First-principles data

Compound & Space group & Functional & Result \\
\hline
La-Cu-Ag compound La$_{3}$Cu$_{2}$Ag$_{4}$ & C2/m & r²SCAN & product of resistivity and electron mean free path along the least favourable axis 19.7 ×10⁻¹⁶ Ω m² \\
C$_{4}$H$_{6}$N$_{2}$O & C2/c & r2SCAN+rVV10 & calculated smallest direct gap 4.83 eV \\
F$_{2}$InOW & P4/mmm & r2SCAN+U & effective mass of holes in the a–b plane 2.9 m₀; effective mass of holes in the c direction 1.2 m₀ \\
AsCHfTa & P6$_{3}$mc & r²SCAN & electronic density of states at the Fermi level N(E$_{F}$) 0.16 per eV per atom \\